crystal & case & method & remark & barrier height from the separately adsorbed reactants [eV] \\
\hline
surface reaction H₂(ads) + Cl(ads) → HCl(ads) + H(ads) on Rh(111) bearing 4.0 preadsorbed Cl per nm² & 1.01 nm² of surface per periodic cell & optB88-vdW//rev-vdW-DF2 & the same calculation in rev-vdW-DF2 missed its lab check on clean surfaces' barriers; a stray imaginary mode, so a lower structure may lie near; DFT didn't follow the whole path; the top lies below the separated reactants or products & 0.33 \\
*MoHO₂Cl + *H → *MoO₂Cl + *H₂ on Mo(110) & - & optB88-vdW//rev-vdW-DF2 & the same calculation in rev-vdW-DF2 missed its lab check & 1.27 \\
the reaction CCCHCHCHCC* + O* → CCCHCCHCC* + OH* on Ru(10-15) & - & RPBE//rev-vdW-DF2 & - & 2.12 \\
*CH₂CHC + *O → *CHCHC + *OH on Ir(211) & - & RPBE//rev-vdW-DF2 & - & 1.65 \\